Computed values

We ran RPBE on Ta on Al's site in B2 RuAl [Pm-3m] (remark: not checked against measurements) and found that its V$_{rel}$ is 5.1 Å³, its slope of the defect formation energy versus biaxial strain in the (001) plane (tensile positive) is -66 meV/% and its dE_f/dε (uniaxial stress ∥ [100], tensile ε > 0) is -22 meV/%. When cubic nickel monoaluminide [#221] (pure shear stress on the (123) plane in the [$\bar{1}$$\bar{1}$1] direction) is calculated with r2SCAN meta-GGA, the Ni–Ni distance for the most elongated Ni–Ni neighbor pair under 0% shear strain is 2.860 angstrom, the Ni–Ni distance for the most elongated Ni–Ni neighbor pair under 1.4% shear strain is 2.885 angstrom, the Ni–Ni distance for the most elongated Ni–Ni neighbor pair under 3.5% shear strain is 2.923 angstrom, the Ni–Ni distance for the most elongated Ni–Ni neighbor pair under 7% shear strain is 2.989 angstrom, the Ni–Ni distance for the most elongated Ni–Ni neighbor pair under 10.5% shear strain is 3.056 angstrom and the Ni–Ni distance for the most elongated Ni–Ni neighbor pair under 14% shear strain is 3.125 angstrom. We ran transition-state theory on optB88-vdW//r²SCAN+rVV10 (no better than guessing on published processes) on the initial uptake of (cyclopentadienyl)tris(dimethylamido)hafnium with no inhibitor on bare Cu(111) versus amorphous HfO2 with 6.7 OH per nm² (precursor at 10 Pa) (remark: r2SCAN+rVV10 missed its lab check on sticking probabilities; first steps on ideal surfaces, not a film's selectivity; one patch of a glass that a learned potential made; this approach missed its lab check on selectivity; uptake on Cu(111) may be too high) and found that its base-10 logarithm of the uptake rate on Cu(111) relative to HfO$_2$ at 150 °C is -0.1, its base-10 logarithm of the uptake rate on Cu(111) relative to HfO$_2$ at 250 °C is -0.8 and its base-10 logarithm of the uptake rate on Cu(111) relative to HfO$_2$ at 350 °C is -1.6. We ran PBE0-D3(BJ)//ωB97X-D3(BJ) on the gas-phase dissociative ionization e⁻ + ZrCp2Cl2 → ZrCp2Cl⁺ + Cl + 2 e⁻ (remark: not checked against measurements) and found that its 0 K thermochemical threshold energy is 10.40 eV.